r²SCAN gives the (21-31) face of rhombohedral Y3BiO6 (yttrium bismuth oxide) (R-3) a surface energy of 1.0 J/m².